In dangling bond with two As and one O back bonds near the interface between Al2O3 and In-terminated InAs(001), 0.7 Å into the InAs from interface 2, the lower cation-terminated (001) face of InAs against Al2O3, total charge +1, reaction: In-H + H on an anion → bare In + H2 by HISS (remark: one path at one site in one model; not checked against measurements) -> energy of the initial state relative to the neutral dangling bond alone, H2 in the gas and a hole at the valence edge of InAs -1.68 eV, energy of the transition state relative to the neutral dangling bond alone, H2 in the gas and a hole at the valence edge of InAs -0.83 eV, energy of the final state relative to the neutral dangling bond alone, H2 in the gas and a hole at the valence edge of InAs -0.94 eV